First-principles data

crystal & symmetry & system & theory & result \\
\hline
rhombohedral CrF$_6$Sc & R32, #155 & - & r2SCAN+U & K$_0$ 24 GPa \\
monoclinic C$_4$N$_4$S$_4$ & C2/m, #12 & - & HSE06+D3 & calculated band gap 2.78 eV \\
orthorhombic CoLiS$_2$Tl & Cccm, #66 & - & DFT (r2SCAN) & net magnetic moment μ 0.00 μB/atom \\
Na4FeO2F3 & R-3m & - & r2SCAN+U & ρ 3.47 g cm⁻³; energy relative to the most stable decomposition products 32 meV/atom \\
tetragonal B$_2$MnW$_2$ & P4/mbm, #127 & - & DFT (PBEsol) & net magnetic moment μ 0.00 μB/atom \\
orthorhombic CoGa$_2$Mg & Pnma, #62 & - & DFT (PBE) & heat of formation -0.28 eV per atom \\
rhombohedral Ca$_2$HgO$_3$ & R$\bar{3}$m, #166 & - & DFT (r2SCAN) & heat of formation -2.34 eV per atom \\
orthorhombic Cl$_2$Hg$_3$S$_2$ & C222, #21 & - & DFT (r2SCAN) & net magnetic moment μ 0.00 μB/atom \\
orthorhombic AlMgSi & Pnma, #62 & - & DFT (r2SCAN) & K$_0$ 74 GPa \\
tetragonal CoF$_6$FeLi & P4$_2$nm, #102 & - & r2SCAN+U & ρ 3.94 g cm⁻³; energy relative to the most stable decomposition products -10 meV/atom \\
rhombohedral Ag$_3$Se$_8$Sn$_2$Y$_3$ & R$\bar{3}$m, #166 & compare: mixture & DFT-LDA & LDA equilibrium volume 23.09 Å3/atom; LDA formation energy -0.967 eV per atom \\
tetragonal Fe$_2$La$_2$O$_7$Sr & I4mm, #107 & - & r2SCAN+U & heat of formation -2.86 eV per atom \\
orthorhombic CsF$_6$MnZn & Imma, #74 & - & DFT (r2SCAN) & largest site-resolved magnetic moment 3.26 μ_B; magnetization 0.00 T; energy advantage of parallel spin alignment over the best alternative arrangement -33 meV per magnetic atom \\
hexagonal IrMo$_3$Zr$_2$ & P6$_3$/mmc, #194 & - & DFT (r2SCAN) & ρ 10.34 g cm⁻³; energy relative to the most stable decomposition products 26 meV/atom; cohesion energy 6.26 eV per atom; electronic DOS g(E$_F$) 0.84 per eV per atom \\
cubic BeF$_2$ & I2$_1$3, #199 & - & DFT (r2SCAN) & calculated band gap 9.40 eV \\
hexagonal AuNaTe & P6$_3$/mmc, #194 & - & r2SCAN+rVV10 & K$_0$ 39 GPa \\